Relaxed structures from a DFT study of these cases:
- the reaction YCl3* + en(g) → YCl3(en)* (en = ethylenediamine) at a top Y atom (originally bonded to 5 O) on bare bixbyite Y2O3(111)
- the reaction YCl3(en)* + 3 H* (on O) → Y vacancy holding 3 H + YCl3(en)(g) (en = ethylenediamine) at a top Y atom (originally bonded to 5 O) on bare bixbyite Y2O3(111)
- the reaction Y* + 3 HCl(g) + en(g) → Y vacancy holding 3 H + YCl3(en)(g) (en = ethylenediamine) at a top Y atom (originally bonded to 5 O) on bare bixbyite Y2O3(111)
- the etch reaction 1/2 Y2O3(s) + 3 HCl(g) + en(g) → YCl3(en)(g) + 1.5 H2O(g) (en = ethylenediamine) of bulk Y2O3 (Ia-3)
- a top Y atom (originally bonded to 5 O) carrying 3 Cl (the surface has 3 H on its O atoms) on bare bixbyite Y2O3(111)
- a top Y atom (originally bonded to 5 O) carrying 3 Cl and 1 en (the surface has 3 H on its O atoms; en = ethylenediamine) on bare bixbyite Y2O3(111)

They can include metastable forms and reference structures, such as a clean host or a free molecule. Learned potentials proposed many of the starting structures, and made any amorphous part.

A slab (C2Cl3H11N2O72Y48), relaxed in r2SCAN+rVV10 with the first 40 atoms held:
138
Lattice="14.9658 0 0 -7.4829 12.9608 0 0 0 27.5" pbc="T T F"
O -0.028 6.558 6
O -1.793 9.699 6
O 1.81 9.658 6
O 3.585 6.307 6.317
O -3.818 6.697 6.316
O 0.222 12.912 6.317
O 9.199 3.11 6.449
O 7.665 6.412 6.45
O 10.955 0.029 6.457
O 5.573 3.434 6.451
O 2.027 3.454 6.459
O 9.457 9.473 6.458
Y -0.003 8.639 6.75
Y 7.278 2.026 6.811
Y 9.565 5.29 6.811
Y 5.596 5.64 6.811
Y -1.866 5.791 6.893
Y 3.394 8.45 6.894
Y -1.538 11.675 6.894
Y 11.103 2.109 7.04
Y 3.754 2.286 7.041
Y 1.62 5.534 7.039
Y 7.582 8.562 7.041
Y -3.504 8.785 7.039
Y 1.873 11.597 7.039
Y 0.318 2.337 7.259
Y -5.621 11.512 7.259
Y 5.294 12.068 7.259
O 1.976 0.774 7.368
O 13.301 1.325 7.368
O 7.161 10.857 7.368
O 5.379 0.816 7.641
O 11.563 4.25 7.64
O 5.496 7.889 7.642
O -0.355 4.382 7.806
O 3.86 10.463 7.805
O -3.515 11.071 7.805
O -1.696 7.598 8.076
O 1.743 7.694 8.076
O -0.058 10.624 8.076
O 7.59 2.247 9.015
O 5.678 5.274 8.958
O 9.205 5.396 8.98
O 3.622 2.469 9.201
O 7.824 8.561 9.205
O 10.977 1.918 9.255
O 1.996 5.132 9.335
O -4.062 8.644 9.347
O -5.805 11.664 9.421
O 2.042 12.166 9.444
O 0.268 2.095 9.455
O 5.537 12.15 9.455
Y 2.135 0.875 9.791
Y 5.639 1.31 9.826
Y 5.839 7.447 9.783
Y 13.072 1.391 9.885
Y 10.979 4.177 9.879
Y 7.202 10.655 9.853
Y -0.001 4.321 9.979
Y 7.502 4.283 10.044
Y -3.753 10.787 9.986
Y 3.719 10.783 10.001
Y 3.94 4.479 10.154
Y 1.836 7.273 10.199
Y 9.382 7.271 10.194
Y -2.113 7.765 10.171
Y 0.278 10.916 10.247
Y 9.122 1.244 10.44
O -0.249 6.506 10.569
O 1.976 9.457 10.641
O -1.768 9.95 10.6
O -2.006 3.509 10.7
O 5.495 9.447 10.667
O -3.43 12.959 10.67
O 3.953 6.727 10.805
O 7.202 0.048 10.928
O 11.343 6.215 10.873
O 5.703 3.245 10.991
O 9.26 3.448 11.137
O 7.347 6.344 11.055
O 1.655 0.955 11.939
O 7.653 10.924 12.014
O 13.018 0.975 12.085
O 0.311 4.21 12.227
O -4.103 10.607 12.168
O 3.73 11.09 12.157
O 3.341 4.341 12.328
O 9.45 7.704 12.362
O -1.828 7.827 12.506
O 0.163 10.584 12.595
O 9.49 0.906 12.715
Y -0.268 6.29 12.742
O 1.67 7.307 12.732
Y -2.024 10.011 12.843
Y -1.568 3.147 12.93
Y 2.204 9.615 12.923
Y 5.655 9.944 12.941
Y -3.936 12.827 12.879
Y 3.782 6.508 12.965
Y 1.83 2.793 13.088
Y 5.274 3.308 13.115
Y -3.586 6.697 13.063
Y 7.33 12.959 13.138
Y 7.517 6.684 13.174
Y 9.15 9.739 13.243
Y -0.053 12.763 13.178
O 7.017 2.047 13.372
Y 3.889 12.785 13.427
O -2.064 5.213 13.547
O 4.083 8.545 13.492
O 5.709 5.471 13.636
O -2.056 12.061 13.593
O 3.732 1.9 13.725
O 7.268 8.662 13.783
O 0.011 2.035 13.982
Y 8.876 2.57 14.118
O 5.743 11.826 14.054
O -5.702 11.92 14.235
O -3.79 8.792 14.322
O 2.403 11.317 14.432
Cl 9.455 5.301 14.502
Cl 11.617 2.224 14.841
H 6.419 4.413 15.231
H -5.637 12.115 15.173
H -3.653 8.808 15.273
H 1.989 11.549 15.268
N 6.988 3.708 15.713
Cl 8.155 0.458 15.801
H 6.445 2.856 15.839
N 9.498 3.046 16.708
H 10.16 3.815 16.721
H 7.855 5.212 16.857
H 10.013 2.216 16.976
C 7.395 4.234 17.022
C 8.397 3.285 17.646
H 6.551 4.382 17.706
H 7.915 2.323 17.831
H 8.734 3.681 18.611

A slab (C2Cl3H11N2O72Y48), relaxed in r2SCAN+rVV10 with the first 40 atoms held:
138
Lattice="14.9658 0 0 -7.4829 12.9608 0 0 0 27.5" pbc="T T F"
O -0.028 6.558 6
O -1.793 9.699 6
O 1.81 9.658 6
O 3.585 6.307 6.317
O -3.818 6.697 6.316
O 0.222 12.912 6.317
O 9.199 3.11 6.449
O 7.665 6.412 6.45
O 10.955 0.029 6.457
O 5.573 3.434 6.451
O 2.027 3.454 6.459
O 9.457 9.473 6.458
Y -0.003 8.639 6.75
Y 7.278 2.026 6.811
Y 9.565 5.29 6.811
Y 5.596 5.64 6.811
Y -1.866 5.791 6.893
Y 3.394 8.45 6.894
Y -1.538 11.675 6.894
Y 11.103 2.109 7.04
Y 3.754 2.286 7.041
Y 1.62 5.534 7.039
Y 7.582 8.562 7.041
Y -3.504 8.785 7.039
Y 1.873 11.597 7.039
Y 0.318 2.337 7.259
Y -5.621 11.512 7.259
Y 5.294 12.068 7.259
O 1.976 0.774 7.368
O 13.301 1.325 7.368
O 7.161 10.857 7.368
O 5.379 0.816 7.641
O 11.563 4.25 7.64
O 5.496 7.889 7.642
O -0.355 4.382 7.806
O 3.86 10.463 7.805
O -3.515 11.071 7.805
O -1.696 7.598 8.076
O 1.743 7.694 8.076
O -0.058 10.624 8.076
O 5.648 5.285 8.945
O 7.617 2.3 9.015
O 9.221 5.341 9.007
O 3.629 2.457 9.205
O 7.813 8.557 9.214
O 10.939 1.99 9.264
O 2.006 5.107 9.322
O 0.262 2.072 9.431
O -4.048 8.635 9.363
O -5.812 11.673 9.441
O 2.03 12.14 9.378
O 5.507 12.15 9.444
Y 5.588 1.301 9.825
Y 13.115 1.388 9.845
Y 11.141 4.271 9.759
Y 5.784 7.473 9.826
Y 2.124 0.889 9.882
Y 7.351 4.376 9.909
Y 7.197 10.645 9.857
Y 0.035 4.285 10.013
Y -3.746 10.782 10.016
Y 3.73 10.783 10.022
Y 3.922 4.464 10.184
Y 1.832 7.228 10.209
Y 9.389 7.277 10.24
Y -2.058 7.741 10.217
Y 0.253 10.877 10.238
Y 9.105 1.09 10.28
O -0.247 6.422 10.608
O 1.974 9.457 10.575
O -1.732 9.932 10.632
O 4.028 0.002 10.708
O -2.017 3.494 10.667
O 5.443 9.464 10.684
O 7.156 0.022 10.842
O -3.578 6.216 10.856
O 3.936 6.683 10.855
O 5.781 3.225 11
O 7.315 6.351 11.025
Cl 9.307 3.806 11.77
O 13.221 0.933 11.978
O 1.647 1.101 12.037
O 7.594 10.873 11.991
O 0.265 4.066 12.211
O -4.051 10.527 12.166
O 3.633 11.088 12.231
O 3.409 4.25 12.262
O 9.493 0.803 12.409
O 9.465 7.619 12.4
O 1.637 7.379 12.516
O -1.759 7.781 12.566
O 0.24 10.633 12.646
Y 2.164 9.515 12.785
Y -1.751 3.104 12.914
Y -0.164 6.148 12.857
Y -2.007 9.998 12.889
Y 5.598 9.922 12.993
Y -4.003 12.826 13.008
Y 3.635 6.389 13.116
Y -3.556 6.689 13.115
Y -0.077 12.866 13.08
Y 11.553 0.075 13.216
Y 5.407 3.281 13.169
Y 7.506 6.648 13.198
Y 7.513 12.805 13.151
Y 1.928 3.002 13.268
Y 9.17 9.793 13.306
O 7.192 2.057 13.647
O -2.067 5.17 13.592
O 5.68 5.451 13.611
O 3.992 8.506 13.555
O -2.026 12.076 13.586
O 3.8 1.945 13.788
O 7.239 8.641 13.756
O 11.481 2.189 13.893
O 5.729 11.866 14.02
O -5.694 11.868 14.055
Y 9.333 2.418 14.2
O -0.059 2.037 14.254
O -3.742 8.772 14.343
O 1.813 5.206 14.361
Cl 9.381 5.316 14.785
H -0.271 1.954 15.188
Cl 1.866 12.703 15.239
H 1.735 5.313 15.313
H -3.648 8.809 15.299
H 7.102 2.004 16.115
H 11.321 3.385 16.18
N 7.85 2.66 16.311
H 7.447 3.592 16.271
N 10.58 2.74 16.43
H 11.013 1.832 16.557
H 9.653 4.232 17.536
C 8.493 2.425 17.607
C 9.826 3.155 17.615
H 8.666 1.349 17.694
H 7.884 2.738 18.462
H 10.352 2.97 18.558

A slab (C2Cl3H11N2O72Y48), relaxed in r2SCAN+rVV10 with the first 40 atoms held:
138
Lattice="14.9658 0 0 -7.4829 12.9608 0 0 0 27.5" pbc="T T F"
O -0.028 6.558 6
O -1.793 9.699 6
O 1.81 9.658 6
O 3.585 6.307 6.317
O -3.818 6.697 6.316
O 0.222 12.912 6.317
O 9.199 3.11 6.449
O 7.665 6.412 6.45
O 10.955 0.029 6.457
O 5.573 3.434 6.451
O 2.027 3.454 6.459
O 9.457 9.473 6.458
Y -0.003 8.639 6.75
Y 7.278 2.026 6.811
Y 9.565 5.29 6.811
Y 5.596 5.64 6.811
Y -1.866 5.791 6.893
Y 3.394 8.45 6.894
Y -1.538 11.675 6.894
Y 11.103 2.109 7.04
Y 3.754 2.286 7.041
Y 1.62 5.534 7.039
Y 7.582 8.562 7.041
Y -3.504 8.785 7.039
Y 1.873 11.597 7.039
Y 0.318 2.337 7.259
Y -5.621 11.512 7.259
Y 5.294 12.068 7.259
O 1.976 0.774 7.368
O 13.301 1.325 7.368
O 7.161 10.857 7.368
O 5.379 0.816 7.641
O 11.563 4.25 7.64
O 5.496 7.889 7.642
O -0.355 4.382 7.806
O 3.86 10.463 7.805
O -3.515 11.071 7.805
O -1.696 7.598 8.076
O 1.743 7.694 8.076
O -0.058 10.624 8.076
O 5.638 5.281 8.946
O 7.612 2.3 9.012
O 9.22 5.339 9.005
O 3.632 2.457 9.21
O 7.813 8.557 9.215
O 10.94 1.992 9.263
O 2.011 5.107 9.325
O 0.262 2.072 9.432
O -4.049 8.633 9.362
O -5.813 11.675 9.441
O 2.027 12.139 9.373
O 5.506 12.149 9.444
Y 5.584 1.302 9.83
Y 13.116 1.385 9.848
Y 11.151 4.275 9.753
Y 5.782 7.473 9.828
Y 2.121 0.889 9.889
Y 7.342 4.38 9.902
Y 7.199 10.647 9.862
Y 0.041 4.287 10.011
Y -3.748 10.78 10.015
Y 3.729 10.781 10.021
Y 3.92 4.461 10.202
Y 1.834 7.233 10.212
Y 9.388 7.275 10.24
Y -2.057 7.741 10.217
Y 0.249 10.878 10.241
Y 9.1 1.089 10.258
O -0.244 6.423 10.607
O 1.972 9.462 10.58
O -1.734 9.931 10.63
O 4.025 0.001 10.709
O -2.013 3.491 10.668
O 5.442 9.464 10.682
O 7.157 0.028 10.853
O -3.576 6.215 10.853
O 3.935 6.682 10.86
O 5.795 3.217 11.027
O 7.314 6.349 11.022
Cl 9.307 3.841 11.739
O 13.217 0.933 11.985
O 1.639 1.101 12.046
O 7.595 10.876 11.995
O 0.271 4.067 12.207
O -4.054 10.521 12.163
O 3.634 11.095 12.226
O 3.411 4.248 12.28
O 9.498 0.837 12.389
O 9.467 7.611 12.4
O 1.634 7.389 12.517
O -1.758 7.779 12.564
O 0.231 10.638 12.638
Y 2.162 9.525 12.795
Y -1.724 3.101 12.905
Y -0.158 6.15 12.859
Y -2.013 9.993 12.888
Y 5.602 9.913 12.99
Y -4.007 12.826 13.01
Y 3.633 6.392 13.123
Y -3.555 6.686 13.114
Y -0.089 12.852 13.097
Y 11.567 0.052 13.23
Y 5.413 3.281 13.205
Y 7.508 6.639 13.201
Y 7.516 12.809 13.181
Y 1.924 3.001 13.287
Y 9.169 9.79 13.306
O -2.062 5.165 13.585
O 5.675 5.459 13.599
O 3.988 8.511 13.552
O -2.03 12.073 13.578
O 7.215 2.059 13.741
O 7.24 8.633 13.75
O 3.801 1.941 13.781
O 11.483 2.182 13.915
Y 9.352 2.411 14.049
O 5.731 11.851 14.02
O -5.689 11.861 14.057
O -0.07 2.041 14.257
O -3.74 8.767 14.341
O 1.797 5.214 14.358
Cl 9.391 5.272 14.765
Cl 1.892 12.578 15.146
H -0.383 2.09 15.169
H 1.706 5.309 15.311
H -3.647 8.809 15.296
H 11.956 3.018 15.528
H -2.344 4.4 16.039
N 12.411 3.453 16.335
N 9.369 2.501 16.577
H 8.695 1.76 16.758
H 8.922 3.369 16.862
H 11.058 1.373 17.11
C 10.544 2.27 17.464
C 11.505 3.449 17.482
H 10.909 4.372 17.556
H 12.086 3.385 18.408
H 10.202 2.076 18.485

A slab (C2Cl3H11N2O72Y48), relaxed in r2SCAN+rVV10 with the first 40 atoms held:
138
Lattice="14.9658 0 0 -7.4829 12.9608 0 0 0 27.5" pbc="T T F"
O -0.028 6.558 6
O -1.793 9.699 6
O 1.81 9.658 6
O 3.585 6.307 6.317
O -3.818 6.697 6.316
O 0.222 12.912 6.317
O 9.199 3.11 6.449
O 7.665 6.412 6.45
O 10.955 0.029 6.457
O 5.573 3.434 6.451
O 2.027 3.454 6.459
O 9.457 9.473 6.458
Y -0.003 8.639 6.75
Y 7.278 2.026 6.811
Y 9.565 5.29 6.811
Y 5.596 5.64 6.811
Y -1.866 5.791 6.893
Y 3.394 8.45 6.894
Y -1.538 11.675 6.894
Y 11.103 2.109 7.04
Y 3.754 2.286 7.041
Y 1.62 5.534 7.039
Y 7.582 8.562 7.041
Y -3.504 8.785 7.039
Y 1.873 11.597 7.039
Y 0.318 2.337 7.259
Y -5.621 11.512 7.259
Y 5.294 12.068 7.259
O 1.976 0.774 7.368
O 13.301 1.325 7.368
O 7.161 10.857 7.368
O 5.379 0.816 7.641
O 11.563 4.25 7.64
O 5.496 7.889 7.642
O -0.355 4.382 7.806
O 3.86 10.463 7.805
O -3.515 11.071 7.805
O -1.696 7.598 8.076
O 1.743 7.694 8.076
O -0.058 10.624 8.076
O 5.638 5.282 8.945
O 7.613 2.3 9.012
O 9.221 5.34 9.004
O 3.633 2.457 9.209
O 7.812 8.556 9.214
O 10.94 1.992 9.262
O 2.007 5.105 9.327
O 0.26 2.07 9.433
O -4.05 8.634 9.361
O -5.813 11.673 9.44
O 2.029 12.138 9.372
O 5.507 12.15 9.445
Y 5.586 1.301 9.83
Y 11.154 4.277 9.753
Y 5.782 7.473 9.828
Y 2.124 0.889 9.883
Y 13.114 1.387 9.855
Y 7.343 4.38 9.899
Y 7.197 10.645 9.857
Y 0.035 4.283 10.017
Y -3.748 10.78 10.014
Y 3.73 10.782 10.023
Y 3.92 4.462 10.197
Y 1.832 7.231 10.212
Y 9.389 7.275 10.239
Y -2.057 7.741 10.216
Y 0.25 10.877 10.241
Y 9.103 1.088 10.257
O -0.246 6.42 10.608
O 1.974 9.462 10.58
O -1.734 9.931 10.629
O 4.028 0 10.706
O 12.947 3.489 10.679
O 5.442 9.464 10.683
O 7.159 0.027 10.852
O -3.576 6.219 10.851
O 3.934 6.684 10.857
O 5.795 3.219 11.022
O 7.314 6.348 11.022
Cl 9.31 3.848 11.734
O 13.213 0.935 11.993
O 1.646 1.098 12.037
O 7.597 10.871 11.991
O 0.265 4.06 12.215
O -4.053 10.522 12.164
O 3.637 11.094 12.23
O 3.413 4.25 12.274
O 9.507 0.836 12.386
O 9.466 7.613 12.4
O 1.634 7.387 12.518
O -1.758 7.782 12.564
O 0.232 10.635 12.636
Y 2.163 9.524 12.796
Y -1.747 3.1 12.937
Y -0.162 6.147 12.858
Y -2.012 9.993 12.886
Y 5.602 9.913 12.992
Y -4.005 12.825 13.006
Y 3.633 6.392 13.12
Y -3.554 6.689 13.116
Y -0.086 12.853 13.095
Y 11.568 0.055 13.243
Y 5.416 3.281 13.2
Y 7.508 6.64 13.202
Y 7.519 12.802 13.156
Y 1.93 3.001 13.274
Y 9.171 9.789 13.307
O -2.067 5.17 13.568
O 5.677 5.458 13.599
O 3.99 8.51 13.554
O -2.028 12.074 13.578
O 7.215 2.056 13.716
O 3.802 1.941 13.778
O 7.241 8.634 13.754
O 11.488 2.173 13.96
Y 9.355 2.42 14.032
O 5.741 11.853 14.025
O -5.691 11.864 14.054
O -0.053 2.031 14.259
O -3.742 8.77 14.341
O 1.807 5.208 14.359
Cl 9.389 5.271 14.766
Cl 1.892 12.561 15.149
H -0.27 1.966 15.194
H 1.721 5.314 15.311
H -3.645 8.804 15.297
N 9.243 2.508 16.528
H 11.112 1.612 16.721
H 8.712 1.695 16.829
H 8.741 3.333 16.846
H 11.133 3.363 16.81
C 10.586 2.476 17.136
C 10.567 2.395 18.653
H 12.358 1.44 18.871
H 9.932 1.544 18.952
H 10.104 3.299 19.06
N 11.937 2.319 19.151
H 11.951 2.337 20.162

A molecule (C2Cl3H8N2Y), relaxed in r2SCAN+rVV10:
16
C2Cl3H8N2Y
Y -1.28 0.479 1.472
Cl -3.61 0.022 0.694
Cl -0.346 2.788 1.368
Cl -0.806 -0.727 3.617
N 0.879 -0.611 0.886
C 1.112 -0.872 -0.546
C 0.544 0.282 -1.349
N -0.876 0.443 -0.996
H 1.002 -1.443 1.454
H 1.553 0.065 1.236
H 2.17 -1.017 -0.782
H 0.589 -1.797 -0.804
H 1.054 1.208 -1.075
H 0.702 0.114 -2.418
H -1.453 -0.269 -1.434
H -1.232 1.336 -1.323
